[DFT (r2SCAN)] monoclinic ordered CdS0.25Se0.75 [Pm] (remark: doubtful: it includes the strain energy of another functional's geometry): ΔEf = -0.77 eV per atom
[PBE+U] Pb2MnWO6 [R-3m]: ΔEf = -1.91 eV per atom